At the r2SCAN level, monoclinic CaNbF$_6$ in No. 5 shows an a-axis hole effective mass of 13 m₀ and a hole effective mass along [010] of 37 m₀. At the r2SCAN level, tetragonal KN$_3$ shows an effective mass of holes in the a–b plane of 1.4 m₀ and an effective mass of holes in the c direction of 13 m₀. At the r2SCAN level, monoclinic Ga$_2$Se$_3$ shows a hole eff. mass (9° from c) of 0.30 m₀, a hole effective mass along [010] of 2.0 m₀ and a hole effective mass at 9 degrees from the direction perpendicular to the bc plane of 4.7 m₀. At the r2SCAN level, Cs3SrCd2F9 in P-3m1 shows an effective mass of holes in the a–b plane of 1.9 m₀ and an effective mass of holes in the c direction of 2.1 m₀. At the r²SCAN+rVV10 level, BaGeSe3 in P21/c shows a hole effective mass along [010] of 0.55 m₀, a hole eff. mass (4° from c) of 1.4 m₀ and a hole effective mass at 4 degrees from the direction perpendicular to the bc plane of 6.3 m₀. At the r²SCAN+rVV10 level, orthorhombic Rb$_5$NdO$_4$ in No. 59 shows an a-axis hole effective mass of 3.0 m₀, an effective mass of holes in the c direction of 4.2 m₀ and a hole effective mass along [010] of 4.2 m₀. According to r²SCAN+rVV10, monoclinic C$_{13}$H$_{11}$N$_3$O$_7$ in No. 4 has an a-axis hole effective mass of 9.6 m₀ and a hole effective mass along [010] of 9.8 m₀. According to r²SCAN+rVV10, monoclinic Na$_3$Tb$_2$ScTe$_6$ in No. 12 has an a-axis hole effective mass of 0.34 m₀, a hole effective mass along [010] of 0.35 m₀ and a hole effective mass perpendicular to the ab plane of 2.5 m₀. At the r2SCAN level, triclinic Ba$_3$Bi$_2$RuO$_9$ in No. 2 shows an effective hole mass 17° away from the [101] direction of 0.39 m₀, an effective hole mass 27° away from the [11$\bar{1}$] direction of 0.43 m₀ and a hole effective mass at 5° from the b axis of 0.53 m₀. According to r²SCAN+rVV10, triclinic C$_{20}$H$_6$F$_8$N$_6$O$_6$ in No. 2 has a hole effective mass along [1$\bar{1}$0] of 32 m₀. At the r²SCAN+U level, tetragonal CsAcW$_2$O$_7$ in No. 123 shows an effective mass of holes in the a–b plane of 1.4 m₀. At the r²SCAN+rVV10 level, trigonal CsPmGeBr$_6$ in No. 149 shows an effective mass of holes in the a–b plane of 6.3 m₀ and an effective mass of holes in the c direction of 23 m₀.